Calculated properties

Calculations on GeSn$_{6}$C [P3m1, #156] (ε$_{biax}$ = +1.2% in the (0001) plane) with DFT-HSE06 yield a computed band gap E$_{g}$ of 0.00 eV.